Simulation summary

crystal & space group & case & functional & remark & result & experimental value \\
\hline
V3W & Fm-3m & (110) surface, 4.3 Å film & DFT-HSE06 & - & calculated E$_g$ 0.00 eV & - \\
cubic chromium mononitride & - & substitutional Na on the Cr site, 1-in-16 replacement & DFT-HSE06 & not the ground state & density of electronic states g(E) within roughly 0.4 eV on either side of the Fermi level 0.192 states/eV per atom; spin polarisation of the electronic states near the Fermi level 99.72 %; maximum atom-resolved spin moment 2.646 μ_B & - \\
α-cristobalite germanium oxide (100) surface & P4$_1$2$_1$2 & 10.0 Å slab & r²SCAN+rVV10 & - & calculated E$_g$ 4.06 eV & bulk GeO2 (rutile, P42/mnm): band gap 4.68 eV \\
Rh$_4$Cu$_5$ & I4/mmm & - & r²SCAN+rVV10+SOC & - & density of electronic states g(E) within roughly 0.4 eV on either side of the Fermi level 1.037 states/eV per atom & - \\
SnGe$_5$Si$_8$ & Cm & neutral Ge monovacancy (next to 3 Ge and 1 Si), 42-atom host supercell & optB88-vdW & doubtful: the moment doesn't fit the electron count, so bands are partly filled on this k-mesh & calculated occupied-unoccupied gap 0.000 eV & - \\
Co$_2$GaAl (110) surface & Fm-3m & 8.0 Å slab & DFT-PBEsol & - & surface formation energy 2.10 J/m^2 & - \\
ScBi2SbTe6 & Pm & - & PET-OMAD-S+D3(BJ) (machine-learned potential) & - & average volume per atom 30.0 Å³ per atom & - \\
Ni$_5$Al$_3$ & Cmmm & - & MACE-MPA-0 (machine-learned potential) & - & average volume per atom 11.7 Å³ per atom & - \\
MgZn2O3 & P-3m1 & (11-20) surface, 6.0 Å film & DFT-HSE06 & - & E$_{vac}$ − E$_{VBM}$ 5.84 eV & - \\
Tl$_2$Pd$_3$Se$_4$ (001) surface & Fmmm & 12.0 Å slab & DFT-PBEsol & - & E$_{vac}$ − E$_{VBM}$ 4.61 eV & - \\
ZrTeS$_4$ & - & two-dimensional crystal & HISS & - & electron affinity 4.73 eV & - \\
Mn$_2$ZnC (11-20) surface & R3m & 5.6 Å slab & DFT-r2SCAN & doubtful & electron work function 4.07 eV & - \\
molybdenum mononitride (MoN) & P3m1 & substitutional Pb on the Mo site, 1-in-18 replacement & DFT (LDA) & - & density of electronic states g(E) within roughly 0.4 eV on either side of the Fermi level 0.532 states/eV per atom & - \\
La$_4$Ni$_3$Sb$_8$ & P-4m2 & - & rev-vdW-DF2 & doubtful: it includes the strain energy of another functional's geometry & formation energy -0.81 eV atom⁻¹ & - \\
La$_3$Ti$_4$O$_{12}$ & Amm2 & neutral H in an interstitial position, 38-atom host supercell & DFT-r2SCAN & - & density of electronic states g(E) within roughly 0.4 eV on either side of the Fermi level 0.302 states/eV per atom & - \\
YIr$_2$O$_6$ (11-20) surface & P-31m & 7.8 Å slab & DFT-PBEsol & not the ground state; doubtful: the cells may differ in a second way, such as a distortion that only some of them made, so their differences needn't come from the stated change & maximum atom-resolved spin moment 0.089 μ_B & - \\